According to harmonic phonons in HSE06 (as a correction to r2SCAN's), Sr6YAl(BO3)6 [#148] has a HSE06-calculated single-axis √⟨u²⟩ of Sr at T = 298 K of 0.086 Å and a Sr phonon band center from HSE06 of 133 cm^-1. At the DFT-PBEsol level, TaMoN [#129] shows an E_form of -0.90 eV atom⁻¹. According to Boltzmann equation in PBEsol, TiSn4O10 [P-421m] (temperature: 300) has an average lattice thermal conductivity at 300 K from the Boltzmann transport equation (PBEsol) of 5.97 W/(m K), a smallest eigenvalue of κ_lat (PBEsol, phonon BTE, T = 300 K) of 5.06 W/(m K), a ratio of κph in the most conductive direction to that in the least conductive (300 K, Boltzmann equation, PBEsol) of 1.27, a PBEsol-BTE average phonon linewidth normalized by frequency at 300 K of 3.01 % and a κC/(κP + κC) at T = 300 K (PBEsol phonon BTE) of 15.96 %. At the Boltzmann equation in r2SCAN level, chalcopyrite ZnGeAs2 [#122] shows a wave-like tunneling fraction of the lattice thermal conductivity at 300 K from the Boltzmann transport equation with r2SCAN of 1.00 %, an anisotropy factor κ_lat(max)/κ_lat(min) at T = 300 K from the BTE with the r2SCAN meta-GGA of 1.05, a minimum principal component of κph(300 K) from the BTE at the r²SCAN level of 19.30 W/(m K), an average phonon linewidth-to-frequency ratio at 300 K from the Boltzmann transport equation with r2SCAN of 0.70 % and a BTE-calculated mean phonon thermal conductivity κph at 300 K using the r²SCAN functional of 19.60 W/(m K). Experiment gives it a thermal conductivity of 0.114 W/(cm K), or 11.4 W/(m K) (chalcopyrite). At the r2SCAN+rVV10 level, the (170) surface of SrPdIn2 [Cmcm] shows a surface energy γ of 0.90 J/m^2. At the r2SCAN+U level, Au2V2O7 [C2/c] shows a highest magnetic moment on any atom of 0.28 μB, a magnetisation μ0M of 0.00 T and a ferromagnetic stabilization energy relative to the lowest competing magnetic order of -12 meV per magnetic atom. According to the Wannier-Mott model (on r2SCAN's masses and permittivity), ZnIn2SnO6 [#146] (remark: by the Wannier-Mott model) has a calculated binding energy of the exciton associated with the optical gap of 0.13 eV. According to DFT-r2SCAN, MgNi5B2(121) surface [#71] (without spin polarization) has a work function of 4.83 eV.